Simulation summary

CuGaS2 in P3m1, (0001)-plane biaxial strain: -3%
functional: DFT (r2SCAN)
computed band gap Eg: 0.00 eV
experimental value: unstrained CuGaS2 (chalcopyrite, I-42d): band gap = 2.4 eV (300 K)

Zr2Ni2In in P4/mbm
functional: MACE-MPA-0 (machine-learned potential)
formation enthalpy: -0.51 eV/atom

wurtzite SiC, initial structure: wurtzite
functional: AM05
remark: doubtful: it includes the strain energy of another functional's geometry
formation enthalpy: -0.26 eV/atom
experimental value: SiC (3C, F-43m): formation enthalpy = -62.7 kJ/mol (298 K)

MgInAlO4 in R3m
functional: WC
computed band gap Eg: 2.53 eV